First-principles data

r2SCAN+rVV10 predicts that orthorhombic ordered Mg0.75Cd0.25O (space group Pmn2_1) has a G-modulus of 40 GPa and a tensile modulus of 109 GPa.